Calculated properties

Calculations on the reaction Ge (adatom) + Si (top layer) → Ge (top layer) + Si (adatom) (an adatom's exchange into the top layer) on clean Si(001)-2×1, strained by −3.0% in its plane (2.22 nm² cell) with r2SCAN+rVV10 (remark: a structure isn't fully relaxed; its electronic state is in doubt) yield a zero-point correction to the activation barrier of -0.03 eV.

With r2SCAN+rVV10, we obtain for the etch step (*O)3SiF + CHF3(g) → (*O)2SiF2 + *OCHF2 (CHF3 breaking the Si-O back bond) on single-silanol-terminated (101) surface of α-cristobalite SiO2 with a hydroxyl density of 4.9 nm⁻² (1.63 nm² cell) a ZPE correction to the activation energy from the adsorbed state of -0.05 eV, a vibrational zero-point correction to the saddle-point energy relative to the infinitely separated reactants of -0.03 eV, a ΔZPE_ads (before reaction) of 0.02 eV and a zero-point energy correction to the reaction energy relative to the separated reactants of 0.04 eV.

Calculations on the reaction Si3H8(g) → Si2H5* + SiH3* (dissociative adsorption) at two neighbouring rebonded atoms at a step's foot (bare Si and bare Si) on otherwise H-saturated Si(001)(2×1) containing rebonded SB steps (4.73 nm² cell) with r2SCAN+rVV10 yield a zero-point energy correction to the activation energy from the adsorbed state of -0.02 eV, a ZPE contribution to the saddle-point energy relative to the separated reactants of -0.01 eV, a ΔE_ZPE of adsorption, prior to reaction of 0.01 eV and a ZPE correction to the reaction energy, separated reactants → product of 0.05 eV.